Crystal & Space group & Case & Functional & Result & measured \\
\hline
TaLiS2 & P63/mmc & - & DFT (PBE) & density 5.556 g/cm³; mean distance to the nearest neighbour 2.316 Å; lattice constant a 3.379 Å; lattice constant c 15.24 Å; mean distance from the Li site to its 2 nearest neighbours 2.257 Å & - \\
aluminum nitride (AlN) & F-43m & - & rVV10 & density 3.165 g/cm³; mean distance to the nearest neighbour 1.911 Å; lattice constant a 4.414 Å; shortest distance from Al to another atom 1.911 Å & a = 4.38 Å (zincblende, 298 K); AlN (hexagonal, P63mc): density 3.255 g/cm³ (298 K) \\
Cu6GaAlF12 & R-3m & - & DFT (PBEsol) & density 4.245 g/cm³; mean distance to the nearest neighbour 1.918 Å; lattice constant a 5.929 Å; lattice constant c 27.21 Å; mean distance from the Cu site to its first shell of neighbours 2.875 Å & - \\
ordered Al0.75In0.25N & Amm2 & ordered variant in Ima2 & DFT (r2SCAN) & density 4.495 g/cm³; mean distance to the nearest neighbour 1.917 Å; lattice constant a 3.193 Å; lattice constant b 6.420 Å; lattice constant c 9.076 Å & - \\